[optB88-vdW//rev-vdW-DF2] the reaction Al(CH3)F* → AlF* + CH3* on Mo(111) (remark: the same calculation in rev-vdW-DF2 missed its lab check): forward barrier E_a,fwd, referenced to the adsorbed reactant = 0.45 eV
[rev-vdW-DF2] decomposition of adsorbed CH3C(C)NC to adsorbed CH3CC and adsorbed CN on the Ni(111) surface (remark: this method missed its lab check): forward barrier E_a,fwd, referenced to the adsorbed reactant = 1.08 eV
[optB88-vdW//rev-vdW-DF2] the reaction CCC* → C2* + C* on Si-terminated TiSi(210) (axes b < c < a) (remark: the same calculation in rev-vdW-DF2 missed its lab check; the surface itself rearranges): forward barrier E_a,fwd, referenced to the adsorbed reactant = 2.01 eV
[optB88-vdW//rev-vdW-DF2] surface reaction CNH2_ads → CNH_ads + H_ads on single-crystal Ru(10-11) (remark: the same calculation in rev-vdW-DF2 missed its lab check): forward barrier E_a,fwd, referenced to the adsorbed reactant = 1.25 eV
[RPBE//rev-vdW-DF2] the reaction acac* → CH3C(CH)O* + CH3CO* on Al/Co-terminated CoAl(110), acac: acetylacetonate: forward barrier E_a,fwd, referenced to the adsorbed reactant = 0.48 eV
[rev-vdW-DF2] C2H4* decomposition to 2 CH2* over Si-terminated PtSi(011) in the b < a < c axis convention (remark: this method missed its lab check): forward barrier E_a,fwd, referenced to the adsorbed reactant = 2.30 eV, E_TS − E(gas-phase reactant) = 0.50 eV
[r2SCAN+rVV10//rev-vdW-DF2] the reaction AlH(N(CH3)3)* → Al(N(CH3)3)* + H* on Al/Ni-terminated NiAl(110) (remark: the same calculation in rev-vdW-DF2 missed its lab check): forward barrier E_a,fwd, referenced to the adsorbed reactant = 0.13 eV
[r2SCAN+rVV10//rev-vdW-DF2] the reaction CH2NH2* → CH2NH* + H* on Mo/Si-terminated tetragonal MoSi2(110) (remark: the same calculation in rev-vdW-DF2 missed its lab check): forward barrier E_a,fwd, referenced to the adsorbed reactant = 1.01 eV
[RPBE//rev-vdW-DF2] decomposition of adsorbed CHCHCHC to adsorbed CHCHC and adsorbed CH on the Rh(111) surface: forward barrier E_a,fwd, referenced to the adsorbed reactant = 0.94 eV
[RPBE//rev-vdW-DF2] the reaction Ti(cyclo[CCHCHCHCH])* → Ti* + cyclo[CCHCHCHCH]* on Si-terminated C54-TiSi2(111) precovered with 8.8 Si per nm², 1.36 nm² cell (remark: the surface itself rearranges; the saddle is mainly another motion than the bond's breaking): forward barrier E_a,fwd, referenced to the adsorbed reactant = 2.77 eV, reverse barrier height, E_b,rev, from products at infinite separation on the surface = 1.02 eV, transition-state destabilization relative to the clean surface, both energies referenced to the gas (positive = less stable) = 0.37 eV
[rev-vdW-DF2] reaction cyclo[CH(SiI3)CHCHCHCH]* → (Cp)* + SiI3* on Si-terminated NiSi2(111) (remark: this method missed its lab check; a lower path, on which other bonds change too, may exist): forward barrier E_a,fwd, referenced to the adsorbed reactant = 1.42 eV, E_TS − E(gas-phase reactant) = -0.27 eV
[optB88-vdW//rev-vdW-DF2] HfNCl* → HfN* + Cl* on the Hf/N-terminated HfN(100) surface (remark: the same calculation in rev-vdW-DF2 missed its lab check; the program warned about an electronic state): forward barrier E_a,fwd, referenced to the adsorbed reactant = 0.63 eV